PET-MAD (a learned potential, unrelaxed) predicts that Se_Ge in the film at the a-Ti$_{0.50}$Ge$_{0.50}$/Ge interface (sample 2, site 1, neighbors: 1 Ti, 5 Ge) has a segregation energy E$_{seg}$ from the bulk of -1.36 eV.

PET-MAD (a learned potential) gives As hopping along Ge(for Si¹⁺)-O-Si⁴⁺ at a Si(111)/SiO2 interface, model A (across 35: Si-O-Si 151°) at -5.0% strain a defect formation energy E$_{form}$, taking the atom in crystalline silicon as the reference of 2.83 eV and a net energy change on hopping of 1.82 eV.

r²SCAN (VASP, relaxed) gives the Se-on-Ge defect in atomic layer 3 (site 5, next to 2 Ge and 2 Si atoms) of the Si$_{0.5}$Ge$_{0.5}$/amorphous Ti$_{0.50}$(Si,Ge)0.50 junction, wide sample 7 a segregation energy E$_{seg}$ from the bulk of -1.59 eV, a ΔSBH for electrons of -0.304 eV and a volume expansion caused by the dopant of -2.18 Å^3.

PET-MAD (a learned potential) predicts that the O/Rh(111) system after a total O$_2$ exposure of 1.5 L at T = 200 K has an incremental adsorption energy per atom for the last O atoms of -2.50 eV and an average adsorption energy E$_{ads}$ per oxygen adatom of -2.70 eV.

PET-MAD (a learned potential) predicts that Ga diffusion via the O-Al-O path around site 30 in thick SiO$_2$/Si(001) interface model C (Al on a Si⁴⁺ site, Si-O-Si bond angles of 162° and 138°) has a net energy change on hopping of -0.308 eV and an E$_{mig}$ of 0.116 eV.

DFT-r2SCAN gives the second configuration of the (10$\bar{1}$4) grain boundary in ruthenium a grain boundary energy (GBE) of 1.90 J m-2, an excess volume per unit area of 0.279 Å and a specific resistance γ$_R$ of 0.5113 fΩ m².

kinetic Monte Carlo on PET-MAD (a learned potential) gives the O/Zr(0001) system after a total O$_2$ exposure of 30 L at T = 400 K an O* coverage of 0.92 ML.

DFT-r2SCAN predicts that a Σ19(116) grain boundary in Mo (structure 2) with vacancies at both the loose and the tight site has a segregation energy normalised per defect of -3.08 eV, a grain boundary energy (GBE) of 2.17 J m-2, an excess volume per unit area of 0.313 Å and a specific resistance γ$_R$ of 0.8349 fΩ m².

PET-MAD (a learned potential) predicts that a Σ3(112) grain boundary in Co has a grain boundary energy (GBE) of 1.03 J m-2 and an excess volume per unit area of 0.0410 Å.

DFT-HSE06 predicts that the B diffusion hop along the Ge–N_O–Si²⁺ path in Si(001)/SiO$_2$ interface model A (Ge replacing one Si²⁺, across site 14, ∠Si–O–Si = 142°) at a strain of +7.0% has a net energy change on hopping of 0.547 eV and an E$_{mig}$ of 2.22 eV.

a tunnelling model on HSE06 with spin–orbit coupling predicts that the Ga_Si defect coordinated to 1 Ge and 3 Si at site 2 in plane 3 of Si$_{0.5}$Ge$_{0.5}$/a-Ti$_{0.50}$(Si,Ge)0.50 junction sample 13 has a base-10 logarithm of the contact resistivity in Ω·cm² of -9.13.

PET-MAD (a learned potential) predicts that a (10-13) grain boundary in Ru, second form, with S for its roomy atom and C for its tight atom has a segregation energy normalised per defect of -0.108 eV, a grain boundary energy (GBE) of 0.761 J m-2 and an excess volume per unit area of 1.17 Å.

DFT-HSE06 predicts that Si diffusion at the SiO$_2$/Si(111) interface via the O–Si⁴⁺–O path (model A, hop around site 16, ∠Si–O–Si = 139° and 152°) has a defect formation energy E$_{form}$, taking the atom in crystalline silicon as the reference of 4.22 eV, a net energy change on hopping of 0.646 eV and an E$_{mig}$ of 2.37 eV.

DFT-r2SCAN predicts that a Σ11(113) GB in Co with interstitial B at site 1 has a segregation energy normalised per defect of -1.61 eV, a grain boundary energy (GBE) of -1.97 J m-2, an excess volume per unit area of 0.280 Å and a specific resistance γ$_R$ of 0.5834 fΩ m².

PET-MAD (a learned potential) gives oxygen on Ir(111) at -2% strain an E$_{ad}$ of O at 1/4 ML coverage of -2.68 eV, a differential E$_{ad}$ of O (θ from 1/4 to 1/2 ML) of -2.27 eV, an adsorption energy of oxygen on increasing the coverage from 1/2 to 1 ML of -0.859 eV and a perpendicular O vibrational frequency at 1/4 ML of 516 1/cm.

BEEF-vdW (Quantum ESPRESSO) gives O/Pt(111) (ε = +1%) an E$_{ad}$ of O at 1/4 ML coverage of -1.14 eV, a differential E$_{ad}$ of O (θ from 1/4 to 1/2 ML) of -0.658 eV, a work function at 1/4 ML relative to the clean surface of 0.20 eV and a perpendicular O vibrational frequency at 1/4 ML of 415 1/cm.